Simulation summary

Crystal; Space group; Case; Method; Remark; Result; lab value
orthorhombic Ta2NbSi6; C222; ε_biax = -1% in the (001) plane; DFT-LDA; -; density of states at the Fermi level 0.370 states/eV per atom; -
tetragonal La2TiGaO6; P4/mmm; -; PBEsol+U; -; "density of states at the Fermi level 0.298 states/eV per atom; highest spin moment of any atom 0.610 μB"; -
hexagonal NbWAl; P-6m2; -; GGA-PBEsol; -; "density of states at the Fermi level 0.668 states/eV per atom; average Fermi velocity 4.551 10⁵ m/s"; -
delta-TaN; Fm-3m; -; SCAN; -; "density of states at the Fermi level 0.401 states/eV per atom; average Fermi velocity 9.862 10⁵ m/s; arithmetic mean of the Voigt and Reuss shear moduli 110.2 GPa; Hill-averaged Young's modulus 300.2 GPa; elastic constant C11 777.0 GPa; elastic constant C12 155.1 GPa"; TaN (hcp): Young's modulus = 575.6 GPa
HfZrCN; P-6m2; -2% biaxial strain in the (0001) plane; GGA-PBEsol; -; density of states at the Fermi level 0.257 states/eV per atom; -
GaAlNSb; P3m1; -; GGA-PBE; -; density of states at the Fermi level 0.398 states/eV per atom; -
Mn4N; Pm-3m; -; GGA-PBEsol; -; "density of states at the Fermi level 1.038 states/eV per atom; spin polarisation near the Fermi level 62.93 %; highest spin moment of any atom 2.980 μB"; ordered moment = 3.53 μB (antiperovskite, powder, for Mn, 300 K, corner site Mn(I), neutron diffraction)
hexagonal MoP; -; -; r2SCAN+SOC; -; "density of states at the Fermi level 0.368 states/eV per atom; average Fermi velocity 6.423 10⁵ m/s"; -
B2 NiMn; Pm-3m; at 8 GPa; GGA-PBEsol; -; "density of states at the Fermi level 0.796 states/eV per atom; average Fermi velocity 3.517 10⁵ m/s; spin polarisation near the Fermi level -69.15 %; highest spin moment of any atom 3.368 μB"; -
hexagonal Ba2CuTe3; P-6; 4 GPa; PBE+D3(BJ); doubtful; density of states at the Fermi level 1.398 states/eV per atom; -
B1 ZrC; -; -; PBEsol+SOC; -; density of states at the Fermi level 0.145 states/eV per atom; -
orthorhombic PNbSe4; Cmmm; -; GGA-PBEsol; -; density of states at the Fermi level 0.393 states/eV per atom; -